reaction Ru(dmbd)(CO)3* + O* → Ru(CH3C(CH)C(CH2)CH3)(CO)3* + OH* on Ru(0001) precovered with 7.5 O per nm², 1.59 nm² cell, dmbd: 2,3-dimethylbutadiene / optB88-vdW//rev-vdW-DF2 (remark: the same calculation in rev-vdW-DF2 missed its lab check on clean surfaces' barriers; the clean surface's cell may differ in width) / ΔETS relative to the clean surface (gas-phase reference for both) 1.48 eV
an O vacancy near the interface of HfO2/SiO2 on Si0.5Ge0.5(001) strained to Si, 2.2 Å into the amorphous SiO2 from interface 1, the upper (001) face of Si0.5Ge0.5 against SiO2, at a site bonded to 2 Si / r2SCAN meta-GGA (remark: one site in one model; shallow levels aren't counted) / charge state stable throughout the band gap of Si0.5Ge0.5 0.00 e
aqueous conversion of [Zr(CH4N2O)(OH)4(H2O)] (distorted octahedral, singlet, ligand bound by 1 carbonyl O) to [Zr(CH4N2O)(OH)4] (trigonal bipyramidal, singlet, ligand bound by 1 carbonyl O), balanced by liquid water; ligand, in any protonation state: urea / PBE0-D3(BJ)/SMD//B3LYP-D4 with no outer waters (remark: not checked against measurements) / standard Gibbs energy change at 25 °C 4.0 kJ/mol
clean (111) surface of rhodium, surface Rh atom (bonded to 9 Rh, and to Ta of the adsorbate; 0.1 Å below the adsorbate-free surface's top heavy atom) beside intact adsorbed TaCl5, adsorbate coverage of 1.01 per nm² / r2SCAN+rVV10 / length of the shortest rhodium–rhodium bond 2.60 angstrom / upper end of the Rh–Rh bond-length range 2.74 angstrom / bond length between surface Rh and adsorbate Ta 2.45 angstrom
dimerized Si(100) slab (2×1 reconstruction, one terminal H per dimer atom), band of the Si-Si stretch of Si bonded to C, two O and Si (mixed with the motion of the slab's own bonds; one mode per cell) at the reacting site after the step Si-H* + Si(nPr)(OMe)3 → Si-Si(nPr)(OMe)2* + MeOH, computational cell 1.2 nm² in area / DFT (PBEsol) (remark: the product may have lower forms) / harmonic vibrational frequency 466 1/cm
Sb-substituted 4H-SiC (P63mc, 2.08% of C atoms replaced, dopant density 1.0×10²¹ cm⁻³), ordered array of neutral impurities on hexagonal (h) sites, 4 nearest-neighbor Si, pure host's r2SCAN lattice, local symmetry 3m, spin-orbit coupling neglected / TASK on r2SCAN geometries (remark: the same calculation in HSE06 missed its lab check; another form is close in energy, and other methods may prefer it) / calculated Eg(doped) − Eg(undoped), taken between host-like band edges -0.421 eV
gas-phase dissociative ionization e⁻ + SiH2(OiPr) → SiH(OiPr) + H⁺ + 2 e⁻ / B2GP-PLYP-D3(BJ)//ωB97X-D3(BJ) (remark: not checked against measurements) / thermochemical threshold Eth(0 K) 15.87 eV
gaseous S2F2, name: disulfur difluoride / B2GP-PLYP-D3(BJ)//ωB97X-D3(BJ) / vertical ionization potential 10.92 eV / adiabatic ionisation energy 10.24 eV / adiabatic electron affinity (EA_a) 1.40 eV
am-Ga2O3, O atom (bonded to 3 Ga; 3.70 Å from the defect) at an O vacancy holding two H (charge +2; as one H on metal and a hydroxyl; the missing O was bonded to 3 Ga; nearest metals Ga at 1.8 Å, Ga at 1.9 Å, Ga at 2.4 Å, Ga at 3.1 Å and Ga at 3.5 Å) / r2SCAN meta-GGA (remark: such values missed their lab check; a learned potential made the glass) / NQCC C_Q for ¹⁷O 5.04 MHz / quadrupole asymmetry parameter η 0.39
the gas-phase dissociative ionization e⁻ + 2-C5F8 → CF3CCCF2CF2 + F⁺ + 2 e⁻, parent molecule: octafluoro-2-pentyne / PBE0-D3(BJ)//ωB97X-D3(BJ) / thermochemical threshold Eth(0 K) 22.56 eV
S at the Σ13 (320)[001] symmetric tilt grain boundary in fcc Cu, 0.69 nm² per solute atom / DFT (PBEsol) (remark: only its sign in r2SCAN was checked against measurements) / free-surface minus interface segregation energy per solute atom (Rice-Wang, negative = embrittling), with the most stable site on either fracture surface -1.62 eV
CH3N(CH)CH3* dissociation to CH3N(C)CH3* + H* on the RhAl(110) surface exposing both Al and Rh / rev-vdW-DF2 (remark: this method missed its lab check) / activation energy from the adsorbed reactant 0.45 eV